DFT results

rev-vdW-DF2 gives Hf2TiCN2 [#156] an average DOS within approximately ±0.2 eV of the Fermi level of 0.300 states/eV per atom. PBEsol gives a (100) slab of LaSn2 [#65] (film 4.5 angstroms in thickness) an average DOS within approximately ±0.2 eV of the Fermi level of 0.873 states/eV per atom. AM05 predicts that L11 PtCu [R-3m] has an average DOS within approximately ±0.2 eV of the Fermi level of 0.452 states/eV per atom and a mean Fermi speed of 7.123 10⁵ m/s. vdW-DF-cx gives a thin (11-20)-oriented layer of HfWC (≈8 Å thick, Hf → Ta substitution at the outermost Hf sites) an average DOS within approximately ±0.2 eV of the Fermi level of 0.594 states/eV per atom. PBE gives a thin (111)-oriented layer of AuGa2 (≈7 Å thick, Ga → Ge substitution at the outermost Ga sites) an average DOS within approximately ±0.2 eV of the Fermi level of 0.499 states/eV per atom. PBE predicts that a thin (010)-oriented layer of PtNiSi2 (roughly 12 angstroms thick, using the ordered phase's crystallographic axes) has an average DOS within approximately ±0.2 eV of the Fermi level of 0.506 states/eV per atom. PBE gives the (001) surface of Nb2W [Fmmm] (20.6 Å film) an average DOS within approximately ±0.2 eV of the Fermi level of 0.883 states/eV per atom. PBE predicts that a thin (100)-oriented layer of TaGa2Al (≈8 Å thick, Al → Sn substitution at the outermost Al sites) has an average DOS within approximately ±0.2 eV of the Fermi level of 0.360 states/eV per atom.